{"formula": "4H-SiC", "case": "phosphorus incorporated on the carbon sublattice neighboring phosphorus incorporated on the silicon sublattice, 4H polytype, charge 0, Cs symmetry", "xc": "RPBE at r²SCAN's lattice", "mean P–C distance (defect P to 3 C neighbours) [Å]": 1.819}